Calculated properties

r2SCAN meta-GGA run on WHfO5 (I4mm, No. 107) finished: D_calc = 5.467 g/cc, average nearest-neighbour interatomic distance = 1.862 angstrom, cell parameter a = 5.284 angstrom, unit-cell edge length c = 9.623 angstrom, average distance from the Hf site to its 5 nearest neighbors = 2.010 angstrom
PBE+D3(BJ) run on SnSSe (P21/m, No. 11), (100) biaxial strain, ε = -1.6% finished: cell parameter a = 5.999 angstrom, b-axis length = 3.697 angstrom, unit-cell edge length c = 6.389 angstrom, D_calc = 5.385 g/cc, average nearest-neighbour interatomic distance = 2.617 angstrom, shortest Sn–X distance (X in the first shell) = 2.580 angstrom
WC run on Ni2CoFe (Pmm2, No. 25), +2.4% biaxial strain parallel to (010), zero out-of-plane strain finished: total magnetic moment per atom = 1.42 μB/atom
DFT-LDA run on cinnabar-type HgSe finished: calculated band gap Eg = 0.61 eV [measured: HgSe (F-43m): band gap = 0.0 eV (zero-gap material)]
GFN1-xTB (tight binding) run on SnGeSi6 (Amm2, No. 38), +1.6% [010] uniaxial strain finished: ΔE vs. the undeformed cell = 1.925 meV per atom, σ_uniaxial (tensile > 0) = 1.658 GPa
PET-OMat-S (machine-learned potential) run on Ba2KPCl2 (P-6m2, No. 187) finished: Voigt–Reuss–Hill shear modulus = 12.19 GPa, isotropic Young's modulus in the Voigt–Reuss–Hill (VRH) scheme = 30.92 GPa, elastic modulus C11 = 40.08 GPa, elastic modulus C12 = 19.55 GPa, elastic modulus C13 = 6.05 GPa, elastic modulus C33 = 56.61 GPa
DFT (PBEsol) run on NbCrS4 (Cmmm, No. 65) finished: total magnetic moment per atom = 0.41 μB/atom
PET-OMAD-S (machine-learned potential) run on VScBa2N4 (P4mm, No. 99), (100) biaxial strain, ε = -2.4% finished: ΔE vs. the undeformed cell = 6.083 meV per atom, mean in-plane stress σ∥ (positive = tensile) = -2.697 GPa